Simulation summary

Q: What does r2SCAN meta-GGA give for monoclinic BaAuF₆ in C2/m?
A: The net magnetic moment μ is 0.00 μB per atom.

Q: What does r2SCAN+rVV10 give for tetragonal (NH₄)₃KCu₂Cl₈·4H₂O in P-4?
A: The net magnetic moment μ is 0.05 μB per atom.

Q: What does r2SCAN+rVV10 give for KNaRhCl6 in P312?
A: The net magnetic moment μ is 0.00 μB per atom.

Q: What does r2SCAN meta-GGA give for rhombohedral CoMnCr₂Se₆ in R3?
A: The net magnetic moment μ is 1.00 μB per atom.

Q: What does r2SCAN meta-GGA give for monoclinic Ti₄Pd₂Zn₅ in P2/m?
A: The net magnetic moment μ is 0.02 μB per atom.

Q: What does r2SCAN+rVV10 give for tetragonal Cs₂AgHgCl₆ in I4/mmm?
A: The net magnetic moment μ is 0.00 μB per atom.

Task: estimate the r2SCAN+U result for rhombohedral TlPu₃Br₈ in R-3m.
Answer: net magnetic moment μ 1.42 μB per atom

Task: estimate the r2SCAN meta-GGA result for monoclinic Ti₈NbMo₂ in C2/m.
Answer: net magnetic moment μ 0.00 μB per atom

Q: What does r2SCAN+rVV10 give for tetragonal KNa₂MnS₄ in I-42m?
A: The net magnetic moment μ is 0.00 μB per atom.

Q: What does r2SCAN meta-GGA give for orthorhombic Ti₂Fe in Cmcm?
A: The net magnetic moment μ is 0.00 μB per atom.

Q: What does r2SCAN meta-GGA give for tetragonal MgZrCr in P4/nmm?
A: The net magnetic moment μ is 0.00 μB per atom.

Q: What does r2SCAN+U give for orthorhombic iron tetrafluoride in P2₁2₁2₁?
A: The net magnetic moment μ is 0.80 μB per atom.

Q: What does r2SCAN meta-GGA give for La3PtCu in P-1?
A: The net magnetic moment μ is 0.05 μB per atom.

Q: What does r2SCAN+U+rVV10 give for rhombohedral Na₂Mn₃I₂Cl₆ in R-3m?
A: The net magnetic moment μ is 0.00 μB per atom.

Q: What does r2SCAN meta-GGA give for monoclinic AgTi₂S₄ in C2/m?
A: The net magnetic moment μ is 0.08 μB per atom.

Task: estimate the r2SCAN meta-GGA result for L12 trititanium aluminide.
Answer: net magnetic moment μ 0.00 μB per atom